Crystal  Symmetry  Method  Result
double perovskite Sr2ScTaO6  P21/c, No. 14  r2SCAN meta-GGA  mass density 6.30 g/cm3; decomposition energy (negative if stable) -76 meV/atom; cohesion energy 6.76 eV per atom
Ti2Re  P-3m1, No. 164  r2SCAN meta-GGA  mass density 9.97 g/cm3; decomposition energy (negative if stable) 4 meV/atom; electronic density of states at the Fermi level N(EF) 0.85 per eV per atom
Sc2SbTe  P63/mmc, No. 194  r2SCAN meta-GGA  mass density 5.51 g/cm3; decomposition energy (negative if stable) -13 meV/atom; cohesion energy 4.49 eV per atom; electronic density of states at the Fermi level N(EF) 0.63 per eV per atom
BaIn4Te7  Pmn21  r²SCAN+rVV10  mass density 5.55 g/cm3; decomposition energy (negative if stable) 45 meV/atom; cohesion energy 3.22 eV per atom